crystal & symmetry & system & theory & near-Fermi-level density of states (DOS, window half-width ≈ 0.4 eV) [states/eV per atom] \\
\hline
ordered Hf0.25Ti1.75CN & R3m, No. 160 & Bi dopant on a Ti site (site 6 of 7), 4.76% Bi-doped & r²SCAN & 0.282 \\